First-principles data

Q: What does r2SCAN+U give for cubic TlRaCoF₆ (No. 216) (temperature: 300)?
A: The lattice thermal conductivity anisotropy κ_max/κ_min at 300 K (r2SCAN+U, BTE) is 1.00 and the Γ_4ph/Γ_total of heat-carrying phonons at 300 K (r2SCAN+U, BTE) is 18 %.

Task: estimate the Boltzmann equation in r2SCAN+U result for monoclinic MnF₃ (No. 15) (temperature: 300).
Answer: lattice thermal conductivity anisotropy κ_max/κ_min at 300 K (r2SCAN+U, BTE) 1.77, r2SCAN+U BTE mode-averaged phonon linewidth normalized by frequency at 300 K 3.0 % and relative contribution of phonon coherences to the lattice thermal conductivity at 300 K (BTE, r2SCAN+U) 9 %